Relaxed structures from a DFT study of these cases:
- cleavage on the (0001) plane of ZnO (P63mc); wurtzite structure
- the (0001) surface of ZnO (P63mc); wurtzite structure

They can include metastable forms, forms that only their symmetry keeps from distorting, and reference structures, such as a clean host or a free molecule. Many lattices were held, and may come from another functional. Learned potentials proposed many of the starting structures, and made any amorphous part.

A slab (8 O and 8 Zn atoms), relaxed in r2SCAN with the first 4 atoms held:
16
Lattice="3.24 0 0 1.62 2.8059 0 0 0 31.4" pbc="T T F"
O 1.62 0.935 14.075
Zn 3.24 1.871 14.702
O 3.24 1.871 16.683
Zn 1.62 0.935 17.31
O 3.248 1.86 6.523
Zn 1.628 0.924 6.852
O 1.628 0.927 8.951
Zn 3.248 1.862 9.457
O 3.24 1.87 11.498
Zn 1.619 0.936 12.051
O 1.612 0.937 19.336
Zn 3.232 1.872 19.889
O 3.22 1.869 21.931
Zn 1.599 0.934 22.479
O 1.602 0.937 24.564
Zn 3.222 1.873 25.02

A slab (32 O and 32 Zn atoms), relaxed in r2SCAN with the first 16 atoms held:
64
Lattice="6.48 0 0 3.24 5.6118 0 0 0 31.4" pbc="T T F"
O 1.62 0.935 14.075
O 4.86 0.935 14.075
O 3.24 3.741 14.075
O 6.48 3.741 14.075
Zn 3.24 1.871 14.702
Zn 6.48 1.871 14.702
Zn 4.86 4.677 14.702
Zn 8.1 4.677 14.702
O 3.24 1.871 16.683
O 6.48 1.871 16.683
O 4.86 4.677 16.683
O 8.1 4.677 16.683
Zn 1.62 0.935 17.31
Zn 4.86 0.935 17.31
Zn 3.24 3.741 17.31
Zn 6.48 3.741 17.31
O 3.24 1.871 6.533
O 6.48 1.871 6.533
O 4.86 4.677 6.533
O 8.1 4.677 6.533
Zn 1.62 0.935 6.856
Zn 4.86 0.935 6.856
Zn 3.24 3.741 6.856
Zn 6.48 3.741 6.856
O 1.62 0.935 8.958
O 4.86 0.935 8.958
O 3.24 3.741 8.958
O 6.48 3.741 8.958
Zn 3.24 1.871 9.459
Zn 6.48 1.871 9.459
Zn 4.86 4.677 9.459
Zn 8.1 4.677 9.459
O 3.24 1.871 11.501
O 6.48 1.871 11.501
O 4.86 4.677 11.501
O 8.1 4.677 11.501
Zn 1.62 0.935 12.051
Zn 4.86 0.935 12.051
Zn 3.24 3.741 12.051
Zn 6.48 3.741 12.051
O 1.62 0.935 19.339
O 4.86 0.935 19.339
O 3.24 3.741 19.339
O 6.48 3.741 19.339
Zn 3.24 1.871 19.891
Zn 6.48 1.871 19.891
Zn 4.86 4.677 19.891
Zn 8.1 4.677 19.891
O 3.24 1.871 21.936
O 6.48 1.871 21.936
O 4.86 4.677 21.936
O 8.1 4.677 21.936
Zn 1.62 0.935 22.482
Zn 4.86 0.935 22.482
Zn 3.24 3.741 22.482
Zn 6.48 3.741 22.482
O 1.62 0.935 24.569
O 4.86 0.935 24.569
O 3.24 3.741 24.569
O 6.48 3.741 24.569
Zn 3.24 1.871 25.025
Zn 6.48 1.871 25.025
Zn 4.86 4.677 25.025
Zn 8.1 4.677 25.025

A slab (32 O and 32 Zn atoms), relaxed in r2SCAN with the first 20 atoms held:
64
Lattice="6.48 0 0 3.24 5.6118 0 0 0 33.4" pbc="T T F"
Zn 3.24 1.871 14.075
Zn 6.48 1.871 14.075
Zn 4.86 4.677 14.075
Zn 8.1 4.677 14.075
O 3.24 1.871 16.057
O 6.48 1.871 16.057
O 4.86 4.677 16.057
O 8.1 4.677 16.057
Zn 1.62 0.935 16.683
Zn 4.86 0.935 16.683
Zn 3.24 3.741 16.683
Zn 6.48 3.741 16.683
O 1.62 0.935 18.665
O 4.86 0.935 18.665
O 3.24 3.741 18.665
O 6.48 3.741 18.665
Zn 3.24 1.871 19.292
Zn 6.48 1.871 19.292
Zn 4.86 4.677 19.292
Zn 8.1 4.677 19.292
Zn 3.258 0.01 7.302
O 1.737 0.888 8.155
O 4.781 0.89 8.152
O 6.498 3.866 8.155
O 3.255 3.75 8.252
Zn 6.502 1.883 8.542
Zn 4.766 4.622 8.949
Zn 3.261 2.006 8.951
Zn 8.228 4.627 8.951
O 6.491 1.877 10.624
O 3.251 1.879 10.894
O 4.868 4.681 10.893
O 8.112 4.682 10.894
Zn 1.59 0.965 11.439
Zn 4.912 0.966 11.441
Zn 6.49 3.701 11.439
Zn 3.25 3.747 11.526
O 1.613 0.94 13.42
O 4.868 0.94 13.421
O 6.481 3.733 13.42
O 3.241 3.742 13.479
O 3.223 1.868 21.261
O 6.476 1.869 21.262
O 4.849 4.67 21.276
O 8.089 4.663 21.261
Zn 1.609 0.935 21.915
Zn 4.849 0.929 21.87
Zn 3.223 3.732 21.914
Zn 6.474 3.733 21.915
O 4.845 0.927 23.824
O 1.606 0.936 23.894
O 3.219 3.73 23.893
O 6.473 3.729 23.894
Zn 4.846 4.668 24.431
Zn 3.276 1.835 24.561
Zn 6.416 1.834 24.561
Zn 8.087 4.726 24.561
O 3.22 1.863 26.507
O 6.466 1.863 26.507
O 4.843 4.667 26.52
O 8.083 4.663 26.507
Zn 1.603 0.967 26.761
Zn 3.187 3.711 26.761
Zn 6.499 3.711 26.761

A slab (32 O and 32 Zn atoms), relaxed in r2SCAN with the first 20 atoms held:
64
Lattice="6.48 0 0 3.24 5.6118 0 0 0 33.4" pbc="T T F"
O 3.24 1.87 14.075
O 6.48 1.87 14.075
O 4.86 4.676 14.075
O 8.1 4.676 14.075
Zn 1.62 0.935 14.702
Zn 4.86 0.935 14.702
Zn 3.24 3.741 14.702
Zn 6.48 3.741 14.702
O 1.62 0.935 16.683
O 4.86 0.935 16.683
O 3.24 3.741 16.683
O 6.48 3.741 16.683
Zn 3.24 1.87 17.31
Zn 6.48 1.87 17.31
Zn 4.86 4.676 17.31
Zn 8.1 4.676 17.31
O 3.24 1.87 19.292
O 6.48 1.87 19.292
O 4.86 4.676 19.292
O 8.1 4.676 19.292
O 1.605 0.957 6.308
O 4.901 0.959 6.311
O 6.492 3.717 6.308
Zn 6.495 1.879 6.812
Zn 3.253 1.601 6.89
Zn 5.11 4.821 6.891
Zn 7.873 4.822 6.89
O 3.253 1.892 8.834
O 4.86 4.676 8.835
O 8.125 4.677 8.834
O 6.493 1.878 8.874
Zn 1.614 0.955 9.481
Zn 4.892 0.954 9.481
Zn 3.252 3.748 9.491
Zn 6.494 3.726 9.481
O 1.633 0.939 11.458
O 4.867 0.939 11.458
O 3.251 3.747 11.461
O 6.49 3.75 11.458
Zn 3.251 1.875 12.1
Zn 6.491 1.877 12.095
Zn 4.872 4.683 12.1
Zn 8.109 4.683 12.1
Zn 1.62 0.916 19.94
Zn 4.86 0.935 19.903
Zn 3.256 3.75 19.94
Zn 6.464 3.75 19.94
O 1.617 0.869 21.92
O 4.857 0.933 21.868
O 3.293 3.772 21.92
O 6.422 3.771 21.92
Zn 3.212 1.884 22.451
Zn 6.503 1.884 22.451
Zn 8.098 4.645 22.451
Zn 4.857 4.675 22.811
O 3.251 1.854 24.408
O 6.452 1.854 24.407
O 8.091 4.694 24.408
Zn 4.851 0.93 24.652
O 4.852 4.671 24.897
Zn 1.61 1.117 25.316
Zn 3.069 3.642 25.317
Zn 6.632 3.642 25.316
O 8.09 2.8 26.368

A slab (16 O and 16 Zn atoms), relaxed in r2SCAN with the first 8 atoms held:
32
Lattice="3.24 0 0 0 5.6118 0 0 0 31.4" pbc="T T F"
O 1.62 0.935 14.075
O 0 3.741 14.075
Zn 0 1.871 14.702
Zn 1.62 4.677 14.702
O 0 1.871 16.683
O 1.62 4.677 16.683
Zn 1.62 0.935 17.31
Zn 0 3.741 17.31
O 0 1.84 6.513
O 1.62 4.646 6.513
Zn 1.62 0.905 6.845
Zn 0 3.711 6.845
O 1.62 0.917 8.944
O 0 3.723 8.944
Zn 0 1.853 9.452
Zn 1.62 4.659 9.452
O 0 1.861 11.494
O 1.62 4.667 11.494
Zn 1.62 0.926 12.047
Zn 0 3.731 12.047
O 1.62 0.935 19.339
O 0 3.74 19.339
Zn 0 1.871 19.894
Zn 1.62 4.676 19.894
O 0 1.85 21.939
O 1.62 4.656 21.939
Zn 1.62 0.915 22.488
Zn 0 3.721 22.488
O 1.62 0.895 24.573
O 0 3.701 24.573
Zn 0 1.83 25.027
Zn 1.62 4.636 25.027

A slab (16 O and 16 Zn atoms), relaxed in r2SCAN with the first 8 atoms held:
32
Lattice="3.24 0 0 0 5.6118 0 0 0 31.4" pbc="T T F"
O 1.618 0.935 14.075
O 3.238 3.741 14.075
Zn 3.238 1.871 14.702
Zn 1.618 4.677 14.702
O 3.238 1.871 16.683
O 1.618 4.677 16.683
Zn 1.618 0.935 17.31
Zn 3.238 3.741 17.31
O 3.228 1.869 6.525
O 1.608 4.674 6.524
Zn 1.608 0.933 6.853
Zn 3.228 3.739 6.853
O 1.617 0.936 8.952
O 3.237 3.742 8.952
Zn 3.237 1.872 9.458
Zn 1.617 4.678 9.458
O 3.238 1.873 11.499
O 1.618 4.678 11.499
Zn 1.618 0.937 12.051
Zn 3.238 3.743 12.051
O 1.616 0.934 19.338
O 3.236 3.736 19.333
Zn 3.236 1.869 19.893
Zn 1.616 4.672 19.881
O 3.234 1.86 21.939
O 1.614 4.66 21.918
Zn 1.614 0.913 22.465
Zn 3.235 3.737 22.484
O 1.613 0.906 24.556
O 3.233 3.727 24.559
Zn 3.233 1.85 24.945
Zn 1.613 4.654 25.08
